Computed values

Within DFT (r2SCAN), the (11$\bar{2}$0) face of SnInPt$_{2}$ (P$\bar{6}$m2) is found to have an E$_{surf}$ of 1.2 J m⁻².

Within DFT (r2SCAN), the (10-12) surface of Zr2Te (P63/mmc) is found to have an E$_{surf}$ of 1.3 J m⁻².

The (10$\bar{1}$7) face of Ta$_{4}$CuNa$_{3}$O$_{12}$ (R3) was studied in DFT (r2SCAN), where its E$_{surf}$ equals 1.0 J m⁻².

Within DFT (r2SCAN), the (0001) face of AlB2-type ZrB$_{2}$ is found to have an E$_{surf}$ of 3.9 J m⁻².